GeZr2TiO8 (C2/m), on the lattice of HfZr2TiO8 by GGA-PBEsol → mean nearest-neighbour (NN) spacing 2.002 Å, ⟨d⟩ from the Ge site to its 6 NNs 1.975 Å
AlInGa2O6 (R3), on the lattice of ScInGa2O6 by GGA-PBEsol → mean nearest-neighbour (NN) spacing 1.980 Å, ⟨d⟩ from the Al site to its 6 NNs 1.971 Å
Sc2Ti2O7 (Fd-3m), constrained to the Yb2Ti2O7 lattice by r²SCAN → mean nearest-neighbour (NN) spacing 2.015 Å, ⟨d⟩ from the Sc site to its 8 NNs 2.350 Å
β-trisilicon tetranitride, sheared by +4.5% between the [1-100] and [11-20] axes by GGA-PBE → mean nearest-neighbour (NN) spacing 1.742 Å, shortest N nearest-neighbour distance 1.736 Å, longest N bond length in the first coordination shell 1.757 Å
ordered InP0.875As0.125 (Cm), -3% (010) biaxial strain, out-of-plane dimension fixed by r²SCAN → mean nearest-neighbour (NN) spacing 2.505 Å, shortest P nearest-neighbour distance 2.495 Å, longest P bond length in the first coordination shell 2.522 Å
HfNbTi2O8 (Cm), +1.5% (001) biaxial strain, out-of-plane dimension fixed by GGA-PBEsol → mean nearest-neighbour (NN) spacing 1.915 Å, shortest O nearest-neighbour distance 1.796 Å, longest O bond length in the first coordination shell 2.297 Å
ordered Hg3P0.5As0.5 (P-6m2), constrained to the Ag6PAs lattice by GGA-PBE → mean nearest-neighbour (NN) spacing 2.642 Å, first-shell ⟨d⟩ at the Hg site 2.914 Å
TaWMoS6, 2D slab, +1.2% equibiaxial in-plane strain by r²SCAN → mean nearest-neighbour (NN) spacing 2.423 Å, thickness t measured between outermost atomic centres 3.083 Å, shortest Ta nearest-neighbour distance 2.450 Å, longest Ta bond length in the first coordination shell 2.489 Å
SrAlSn (P6_3/mmc), constrained to the SrGaSn lattice by r²SCAN → mean nearest-neighbour (NN) spacing 2.926 Å, ⟨d⟩ from the Al site to its 7 NNs 3.054 Å
Nb4IrCu3 (P4/mmm), constrained to the Zr4IrCu3 lattice by GGA-PBEsol → mean nearest-neighbour (NN) spacing 2.802 Å, ⟨d⟩ from the Nb site to its 8 NNs 2.804 Å
NbSnSe4 (P2/m), constrained to the NbSnS4 lattice by PBE+D3(BJ) → mean nearest-neighbour (NN) spacing 2.583 Å, ⟨d⟩ from the Se site to its 3 NNs 2.630 Å
orthorhombic platinum monosilicide (Pnma), under uniaxial strain of +2% in the [100] direction, other dimensions fixed by GGA-PBEsol → mean nearest-neighbour (NN) spacing 2.433 Å, shortest Pt nearest-neighbour distance 2.433 Å, longest Pt bond length in the first coordination shell 2.927 Å
ordered ZrS1.6Se0.4 (P-3m1), constrained to the Sn5S8Se2 lattice by PBE+D3(BJ) → mean nearest-neighbour (NN) spacing 2.585 Å, ⟨d⟩ from the Zr site to its 6 NNs 2.594 Å
Mg2Cd2Te3Se (C2), -1.5% (001) biaxial strain, out-of-plane dimension fixed by GGA-PBEsol → mean nearest-neighbour (NN) spacing 2.649 Å, shortest Se nearest-neighbour distance 2.551 Å, longest Se bond length in the first coordination shell 2.645 Å
TiW2MoS8 (P3m1), under uniaxial strain of +3% in the [11-20] direction, other dimensions fixed by PBE+D3(BJ) → mean nearest-neighbour (NN) spacing 2.407 Å, shortest W nearest-neighbour distance 2.410 Å, longest W bond length in the first coordination shell 2.431 Å
BaY2Zr (P-6m2), under uniaxial strain of +1% in the [1-100] direction, other dimensions fixed by GGA-PBEsol → mean nearest-neighbour (NN) spacing 3.326 Å, shortest Ba nearest-neighbour distance 3.530 Å, longest Ba bond length in the first coordination shell 3.941 Å
Ba4Hf3ZrS12 (P-1), under uniaxial strain of -3% in the [001] direction, other dimensions fixed by r²SCAN → mean nearest-neighbour (NN) spacing 2.612 Å, shortest Ba nearest-neighbour distance 3.097 Å, longest Ba bond length in the first coordination shell 3.424 Å
In10SbP3As6 (P1), sheared by +1.5% between the [001] and [100] axes by GGA-PBEsol → mean nearest-neighbour (NN) spacing 2.596 Å, shortest In nearest-neighbour distance 2.551 Å, longest In bond length in the first coordination shell 2.778 Å
Nd2Zn3Tl3 (Pmmm), +1.6% (010) biaxial strain, out-of-plane dimension fixed by GGA-PBE → mean nearest-neighbour (NN) spacing 3.253 Å, shortest Zn nearest-neighbour distance 3.219 Å, longest Zn bond length in the first coordination shell 3.446 Å
As4P3Br3, sheet, +2.4% uniaxial strain along a shortest lattice vector, other dimensions held by GGA-PBE → mean nearest-neighbour (NN) spacing 2.509 Å, thickness t measured between outermost atomic centres 4.238 Å, shortest Br nearest-neighbour distance 2.673 Å, longest Br bond length in the first coordination shell 2.838 Å
Cs2Pb2Cl5Br (Cmmm), +1.5% shear strain between [010] and [100] by GGA-PBEsol → mean nearest-neighbour (NN) spacing 2.983 Å, shortest Cl nearest-neighbour distance 2.812 Å, longest Cl bond length in the first coordination shell 2.835 Å
LaBiFe2O6 (R3), +2% (0001) biaxial strain, out-of-plane dimension fixed by GGA-PBE → mean nearest-neighbour (NN) spacing 2.063 Å, shortest Fe nearest-neighbour distance 1.949 Å, longest Fe bond length in the first coordination shell 2.212 Å
Co3Ni2Ag (P-3m1), on the lattice of Co3Ni2Cu by GGA-PBE → mean nearest-neighbour (NN) spacing 2.428 Å, ⟨d⟩ from the Ag site to its 12 NNs 2.586 Å
TaWB4 (P-6m2), constrained to the ZrWB4 lattice by GGA-PBE → mean nearest-neighbour (NN) spacing 1.979 Å, ⟨d⟩ from the Ta site to its 10 NNs 2.483 Å
PbLi6Sc (R-3m), on the lattice of NaLi6Sc by GGA-PBEsol → mean nearest-neighbour (NN) spacing 2.925 Å, ⟨d⟩ from the Pb site to its 8 NNs 2.979 Å
TaMoSTe3 (P3m1), sheared by +2.25% between the [1-100] and [0001] axes by rev-vdW-DF2 → mean nearest-neighbour (NN) spacing 2.656 Å, shortest S nearest-neighbour distance 2.474 Å, longest S bond length in the first coordination shell 2.484 Å
Pd2CuSn (P-6m2), constrained to the Au2CuSn lattice by r²SCAN → mean nearest-neighbour (NN) spacing 2.692 Å, ⟨d⟩ from the Pd site to its 8 NNs 2.815 Å
ScB2N3 (C2/m), constrained to the AlB2N3 lattice by r2SCAN+rVV10 → mean nearest-neighbour (NN) spacing 1.514 Å, ⟨d⟩ from the Sc site to its 3 NNs 2.013 Å
CdSe (cadmium(II) selenide), 2D slab by GGA-PBEsol → mean nearest-neighbour (NN) spacing 2.738 Å, thickness t measured between outermost atomic centres 3.247 Å, length of lattice vector a 3.876 Å, ⟨d⟩ from the Cd site to its 5 NNs 2.777 Å
TaNb4VN6 (P-6), under uniaxial strain of +2% in the [1-100] direction, other dimensions fixed by r²SCAN → mean nearest-neighbour (NN) spacing 2.082 Å, shortest Nb nearest-neighbour distance 2.041 Å, longest Nb bond length in the first coordination shell 2.166 Å
PbMgSSe (P3m1), constrained to the PbCdSSe lattice by GGA-PBE → mean nearest-neighbour (NN) spacing 2.680 Å, ⟨d⟩ from the Mg site to its 4 NNs 2.638 Å
Ta3VO10 (Pm), +3% (001) biaxial strain, out-of-plane dimension fixed by r²SCAN → mean nearest-neighbour (NN) spacing 1.849 Å, shortest O nearest-neighbour distance 1.598 Å, longest O bond length in the first coordination shell 2.189 Å